Computed values

| Crystal | Space group | Case | Functional | Remark | Result |
|---|---|---|---|---|---|
| Si1 Sn1(100) surface | Pmm2 | 10.7 Å film with H-terminated surfaces | PBE | - | computed min. direct gap 0.840 eV |
| Bi3 Pd2 Pt1(11-20) surface | R-3c | slab thickness = 3.7 Å | PBEsol | - | computed bandgap 0.00 eV |
| Be1 O2 Zn1(110) surface | I-42d | slab thickness = 7.5 Å | PBEsol | - | electron affinity (EA) 3.61 eV |
| CaGaGeH | P3m1 | - | PBE+D3 | doubtful: it includes the strain energy of another functional's geometry | heat of formation -0.49 eV per atom |
| C3 Ge4 Si7 | R3m | neutral Si-site vacancy (site 4 of 7), 42-atom supercell, elemental reference states | LDA | doubtful: it includes the strain energy of another functional's geometry | defect formation energy 1.19 eV |
| β-HgS(110) surface | - | slab thickness = 12.5 Å | WC | doubtful: it includes the strain energy of another functional's geometry | surface energy γ 0.34 J/m2 |
| TaWN2 | Pmm2 | neutral Ta vacancy, 32-atom cell | r²SCAN | - | average displacement of first-nearest-neighbor atoms away from the defect site 0.071 Å; maximum displacement of a host atom from its unrelaxed position 0.105 Å |
| As1 Br1 Zr1 | P3m1 | - | PBE+D3(BJ) | without LO-TO splitting | highest phonon wavenumber at q = 0 (without LO–TO splitting) 261 cm⁻¹ |
| C3 Ge1 Si3 Sn1(11-20) surface | R3m | slab thickness = 5.0 Å | r²SCAN | - | vacuum work function 4.66 eV |
| wurtzite CdSe | P63mc | neutral Se interstitial, 36-atom cell, Cd-rich | PBEsol | - | defect formation energy 2.56 eV |
| N3 Ti2 Zr1(001) surface | Immm | slab thickness = 9.3 Å | PET-MAD-S 1.6 (machine-learned potential) | - | surface energy γ 3.13 J/m2 |
| Hf1 O4 Si1 | F-43m | Ag dopant on a Si site, 1 in every 4 substituted | PBEsol | - | average distance from the dopant site to its 4 nearest neighbors 1.940 Å |